ωB97M-V/SMD//B3LYP-D4 gives the Ge(GeH3)(SiH3)2-H + CH3CO3H reaction in water (Ge-H bond oxidation, SiGe cluster model) (3 additional explicit water molecules, 1 M etchant, single-step oxidation) (remark: this method missed its lab check; probably too high, as this functional overestimates saddles with a long O-O bond) an electronic energy of the transition state relative to the separated reactants (Ge-O forms, H-O forms, Ge-H breaks and O-O breaks) of 75.4 kJ/mol.

ωB97M-V/SMD//B3LYP-D4 predicts that Al-N bond breaking by H2O, with assistance from NH3, in the water-solvated Al(OH)2(H2O)-NHAl(OH)2(H2O) cluster model of AlN (microsolvated by 3 additional H2O, c(etchant) = 1 mol/L, bond hydrolysis) (remark: this method missed its lab check; includes the metal's uptake of water; the metal may hold too few waters; forms with a further bridge, which can be much lower, were left out) has a transition-state electronic energy for Al–N bond cleavage relative to separated reactants of -62.9 kJ/mol.